Calculated properties

[BEEF-vdW on rev-vdW-DF2 geometries] clean platinum (111) surface, ordered monolayer of the sulfonic acid C10H5F17O3S (R-SO3H → RSO3* + ½ H2, R = 1H,1H,2H,2H-perfluorodecyl), 3.75 molecules per nm², 1 per cell (remark: this kind of calculation missed its lab check; such changes were mostly too negative; includes a rearrangement of the surface): change in work function on coating = -0.34 eV
[RPBE//rev-vdW-DF2] atomic Cl adsorbed on Ru/Si-terminated CsCl-type RuSi(110) precovered with 3.1 PF3 per nm², 0.97 nm² cell (remark: the same calculation in rev-vdW-DF2 missed its lab check on clean surfaces): adsorption energy (negative if bound) = -2.29 eV, change in adsorption energy from the clean surface (positive if weaker) = 0.23 eV
[GGA-PBEsol] TiN(111) with a full next-N-site layer of O, one in three of them bearing H, band of the rock of CH3 bonded to Si (the 3rd highest in wavenumber of 3 such; one mode per cell) at the reacting site after the step O-H* + SiMe3(NMe2) → O-SiMe3* + HNMe2, 0.9 nm² cell (remark: such values missed their lab check in r2SCAN+rVV10; an idealized termination; the product may have lower forms): harmonic wavenumber = 660 cm-1
[HSE06 ΔSCF on r2SCAN geometries] GaAs (gallium(III) arsenide), Sn_Ga–H_i center, charge 0, atom: As with 3 Ga at 2.45 Å and 1 Sn at 2.83 Å, 2.8 Å from the defect (remark: such values missed their lab check; one k-point can split like atoms by about 0.3 eV): core-level As 3d binding-energy shift (relative to the perfect crystal) = -0.25 eV
[HSE06 ΔSCF on r2SCAN geometries] Si (elemental silicon), B_Si–Ga_Si center, charge 0, atom: Si with 3 Si at 2.34 to 2.37 Å and 1 Ga at 2.41 Å, 2.4 Å from the defect (remark: such values missed their lab check; the ground state's spin is unsure; HSE06 may give another structure; one k-point can split like atoms by about 0.3 eV; the frozen core may make Si's shifts 10 to 20% too large): core-level Si 2p binding-energy shift (relative to the perfect crystal) = -0.53 eV
[r2SCAN on HSE06 geometries] baddeleyite-type hafnium dioxide, Mg_Hf–Y_Hf center, charge 0, spin 1/2, about C1 symmetry, nucleus: Y with 7 O at 2.16 to 2.39 Å, part of the defect, 3.23 Å from the atom with the most spin (remark: the isotropic part lacks core polarization): isotropic ⁸⁹Y hyperfine coupling a = -0.23 MHz, axial ⁸⁹Y hyperfine coupling b (A∥ = a + 2b) = -0.75 MHz
[r2SCAN on r2SCAN+rVV10 geometries] SiO2(101) (α-cristobalite, single SiOH: 4.9 nm⁻²), Al atom (in CH4Al; bonded to H and C, and to 2 O of the surface) of the adsorbed product of the step O-AlMe(OiPr)* → O-AlHMe* + Me2C=O (earlier: AlMe2(OiPr) monomer binds at O-H and loses Me as CH4), coverage 0.61 per nm² (remark: the product may have lower forms): Bader charge of Al (ground state) = 2.36 e, Bader charge of Al (with the core hole, counting its charge) = 2.55 e, adsorbate's gain of Bader electrons with the core hole (which overstates the charge transfer) = 0.26
[DFT-LDA] polar orthorhombic (Pca21) HfO2 with Be on 3.12% of the cation sites and compensating vacancies on 1.56% of the O sites, (001) film at -2% biaxial strain, one quasi-random Hf31BeO63 cell, uniform polarization reversal through the tetragonal structure (remark: the same calculation in r2SCAN+rVV10 missed its lab check; the tetragonal structure is distorted; real films switch at far lower fields): intrinsic coercive field from the path's steepest slope (forward) = 16.7 MV/cm, intrinsic coercive field from the path's steepest slope (backward) = 16.5 MV/cm
[LAK on r2SCAN geometries] amorphous indium-zinc oxide (1:5 In:Zn), Zn atom (bonded to 4 O; 1.73 Å from the defect) at an O vacancy (charge +2; the missing O was bonded to 1 In and 3 Zn; nearest metals Zn at 1.7 Å, Zn at 1.9 Å, Zn at 2.5 Å, In at 2.7 Å and Zn at 3.3 Å) (remark: such values missed their lab check; a learned potential made the glass; includes a lasting rearrangement of the glass): quadrupole coupling C_Q of ⁶⁷Zn = 11.1 MHz
[LAK on r2SCAN geometries] amorphous In-Zn oxide (In:Zn = 2:1), In atom (bonded to 5 O; 3.56 Å from the defect) at an O vacancy holding one H (charge +1; as H on metal; the missing O was bonded to 3 In; nearest metals In at 1.7 Å, In at 2.0 Å, In at 3.3 Å, Zn at 3.5 Å and In at 3.6 Å) (remark: such values missed their lab check, which had only other elements; a learned potential made the glass; includes a lasting rearrangement of the glass; the sign means little, as η is near 1): quadrupole coupling C_Q of ¹¹⁵In = 155 MHz
[r2SCAN ΔSCF] monoclinic zirconium oxide, C_O–Nb_Zr center, charge -1, on the O site with 4 Zr at 2.15 to 2.27 Å, atom: Nb with 1 C at 1.93 Å and 6 O at 2.03 to 2.28 Å, part of the defect (remark: such values missed their lab check, which had only other elements): core-level Nb 3d binding-energy shift (relative to Nb on Zr's site at charge +1) = -2.19 eV, initial-state part of the Nb 3d shift (relative to Nb on Zr's site at charge +1) = -1.85 eV, final-state (screening) part of the Nb 3d shift (relative to Nb on Zr's site at charge +1) = -0.34 eV
[PW6B95-D3(BJ)//ωB97X-D3(BJ)] the gas-phase reaction Mo(CO)5 + Si(OH)(NH2)3 → MoH(OSi(NH2)3)(CO)5, second reactant: a molecular model of a silanol on nitride; surface modeled: silicon nitride (remark: not checked against measurements; the path may end in a higher isomer of the product): reaction enthalpy at 298 K = 7.1 kJ/mol
[HSE06//r2SCAN+rVV10] initially bare diamond(100), with symmetric dimers (2×1), after adsorbing 11.9 HF per nm², 1.01 nm² cell (remark: r2SCAN+rVV10 missed its lab check on level shifts; r2SCAN+rVV10's magnetism here may be an artefact): highest occupied level of the slab's upper half (relative to vacuum) = -7.79 eV
[G0W0@ωB97X-D3(BJ)//ωB97X-D3(BJ)] gaseous MoBr2, name: molybdenum dibromide (remark: not checked against measurements): binding energy of occupied level 7 (counted from the highest, with levels of like energy grouped) = 11.7 eV, binding energy of occupied level 8 (counted from the highest, with levels of like energy grouped) = 11.9 eV, binding energy of occupied level 9 (counted from the highest, with levels of like energy grouped) = 12.0 eV, binding energy of occupied level 10 (counted from the highest, with levels of like energy grouped) = 12.4 eV, binding energy of occupied level 11 (counted from the highest, with levels of like energy grouped) = 12.8 eV, binding energy of occupied level 12 (counted from the highest, with levels of like energy grouped) = 23.6 eV
[r2SCAN+rVV10//rev-vdW-DF2] the reaction cyclo[CCCHCHCHCH]* → CCHCHCHCHC* on Ir(100) (remark: the same calculation in rev-vdW-DF2 missed its lab check): activation barrier from the adsorbed reactant = 1.63 eV
[r2SCAN meta-GGA] InGaZnO4 (indium gallium zinc oxide) in No. 160, (0001) surface, cation-ordered R3m structure, 17.2 Å slab, relaxed in the 1×1 cell, cut between atomic planes 1.96 Å apart, with O outermost on one side and Ga and O on the other, on the side cut with O outermost, for the outermost O atom (remark: a lower structure may be missing; may depend on the slab's thickness): outward displacement from the bulk site = -0.22 Å, lateral displacement from the bulk site = 0.00 Å, Bader charge = -1.12 e, shortest O-Zn distance = 1.939 Å, atomic magnetic moment = 0.20 μB
[HSE06 hybrid DFT] BN in F-43m, Si on B's site next to a vacancy of N, charge -1, spin 1/2, about C1 symmetry: net spin on all the B atoms = 0.60 electrons, net spin on all the N atoms = 0.21 electrons, net spin on all the Si atoms = 0.19 electrons
[PBEsol + non-self-consistent spin-orbit coupling on rescaled r2SCAN geometries] AuAl2 (purple gold) in No. 225, freestanding 2.9 nm thick membrane with (100) surface orientation, made, 19 atomic layers, both faces Al-terminated, 300 K, current along [011] (remark: not checked against measurements): ballistic conductance per width = 23.4 G₀/nm, ballistic conductance per cross-sectional area = 0.625 ×10¹⁵ S/m², ratio to the bulk's ballistic conductance per area = 0.940, ratio to the bulk's conductivity (at the same constant relaxation time) = 0.683
[r2SCAN on HSE06 geometries] beta-Ga2O3 in C2/m, C on O's site next to Ca on Ga's site, charge 0, spin 1/2, on the O site with 3 Ga at a mean 1.91 Å and the Ga site with 6 O at a mean 2.00 Å, about C1 symmetry, nucleus: O with 3 Ga at 1.84 to 1.91 Å, 2.93 Å from the atom with the most spin: quadrupole coupling eQVzz/h of ¹⁷O = 6.45 MHz, net spin on the atom (in its Voronoi cell) = 0.027 electrons
[r2SCAN+rVV10 with HSE06 band edges] ordered Mg0.75Cd0.25Te in No. 215, Bi_Te defect, an ordered alloy (remark: spin-orbit coupling matters here, and is left out; the host's gap may be too narrow; this method missed its lab check): transition level above valence band (+1/0) = 0.59 eV, transition level below conduction band (+1/0) = 2.16 eV, transition level above valence band (0/-1) = 1.21 eV, transition level below conduction band (0/-1) = 1.55 eV
[r2SCAN ΔSCF on r2SCAN+rVV10 geometries] hydroxylated anatase TiO2(001), with 4.7 terminal OH per nm², C atom (bonded to 2 O and C) of intact adsorbed EtCOOH, coverage 0.78 per nm² (remark: the real surface's full reconstruction is left out; less sure, as electrons probably drifted into a level that the hole pulls down): core-level C 1s binding energy (from the vacuum level of the adsorbate-free surface, calibrated to one measured line) = 294.67 eV
[PBEsol + non-self-consistent spin-orbit coupling on rescaled r2SCAN geometries] Re (rhenium) in No. 194, freestanding 1.34 nm thick membrane with (0001) surface orientation, made, 6 atomic layers, 300 K, current along [1-100] (remark: not checked against measurements): ballistic conductance per width = 19.0 G₀/nm, ballistic conductance per cross-sectional area = 1.10 ×10¹⁵ S/m², ratio to the bulk's ballistic conductance per area = 1.13, ratio to the bulk's conductivity (at the same constant relaxation time) = 1.16
[r2SCAN ΔSCF on r2SCAN+rVV10 geometries] bare Pd(111) surface, C atom (bonded to N and 2 C, and to Pd of the surface) of intact adsorbed aniline, coverage 0.95 per nm² (remark: its lab check passed, but had no case like this): core-level C 1s binding energy (from the Fermi level, calibrated to one measured line) = 285.57 eV
[PBE0-D3(BJ) on r2SCAN+rVV10 geometries] Hf2Si2O5N2 with an amorphous structure, one N2 molecule, at one cell's lowest site, centred 2.42 Å from the nearest atom of the undisturbed glass, closest contact N to O 2.57 Å (remark: not checked against measurements; a learned potential made the glass): solution energy (from the free gas, negative if bound) = 0.30 eV
[HSE06 hybrid DFT] zircon (ZrSiO4), N_O–V_O center, charge 0, spin 1/2, about Cs symmetry, nucleus: O with 1 Si at 1.63 Å and 2 Zr at 2.13 to 2.26 Å, 1.63 Å from the atom with the most spin, mean of 2 alike (remark: this charge is never the stable one): principal ¹⁷O hyperfine value (smallest in size) = -17.1 MHz, principal ¹⁷O hyperfine value (middle in size) = -17.6 MHz, principal ¹⁷O hyperfine value (largest in size) = -37.3 MHz, core-polarization part of the isotropic ¹⁷O hyperfine coupling = 5.03 MHz
[RPBE] O diffusion along the symmetric tilt grain boundary of hcp Ti with boundary plane (10-11) and tilt axis [1-210] (remark: the same calculation in r2SCAN missed its lab check): segregation energy from its most stable site in bulk Ti (negative if bound) = -0.04 eV
[r2SCAN with semicore states] amorphous In-Ga-Zn oxide (In:Ga:Zn = 1:4:1), O atom (bonded to 3 Ga at 1.89 to 1.90 Å), defect-free, quenched sample 5 (remark: such values missed their lab check; a learned potential made the glass): quadrupole coupling C_Q of ¹⁷O = 6.03 MHz
[r2SCAN+rVV10] regular Sn-Al bond with added 2 F near the interface of amorphous Al2O3 on SnO(001), 0.7 Å into the SnO from interface 1 (remark: one site in one model; not checked against measurements): passivation reaction energy (negative if exothermic) exchanging atoms with F2 molecules (Fermi level at mid-gap of SnO) = -7.49 eV, passivation reaction energy (negative if exothermic) from 2 HF, releasing H2 (Fermi level at mid-gap of SnO) = -1.86 eV
[HISS] vacant O site near the boundary between HfO2 and GaN(0001), 1.9 Å into the amorphous HfO2 from interface 2, the N face, (000-1), of GaN against HfO2, at a site bonded to 2 Hf (remark: one site in one model; the same calculation in HSE06 missed its lab check): effective correlation energy U (charge 0) = 0.08 eV, effective correlation energy U (charge -1) = 0.38 eV
[rev-vdW-DF2] CF2 adsorbed on bare TiC(100), coverage 0.82 per nm², intact (remark: the same calculation in r2SCAN+rVV10 missed its lab check): adsorption energy (negative if bound) = -2.39 eV
[r2SCAN ΔSCF on r2SCAN+rVV10 geometries] clean (110)-oriented InP surface, Hf atom (bonded to 4 N, and to P of the surface) of intact adsorbed Hf(NMe2)4, coverage 0.68 per nm² (remark: not checked against measurements; less sure for a transition metal in a compound): core-level Hf 4f7/2 binding-energy shift (relative to Hf bonded to 4 N in gaseous Hf(NMe2)4) = 0.59 eV, initial-state part of the Hf 4f7/2 shift (relative to Hf bonded to 4 N in gaseous Hf(NMe2)4) = 2.01 eV, final-state (screening) part of the Hf 4f7/2 shift (relative to Hf bonded to 4 N in gaseous Hf(NMe2)4) = -1.42 eV
[r2SCAN meta-GGA] amorphous mixed oxide of indium, gallium and zinc in the atomic proportions 1:1:2, In atom (bonded to 6 O; 2.94 Å from the defect) at interstitial H (charge -1; as a hydroxyl; nearest metals Zn at 2.4 Å, Zn at 2.4 Å, Zn at 2.5 Å, Zn at 2.8 Å and In at 2.9 Å) (remark: such values missed their lab check, which had only other elements; a learned potential made the glass; it may ionize in a larger cell; metals trap two of the electrons, and in HSE06 such forms are almost never as stable as charge +1; includes a lasting rearrangement of the glass): quadrupole coupling C_Q of ¹¹⁵In = -252 MHz, field-gradient asymmetry η = 0.65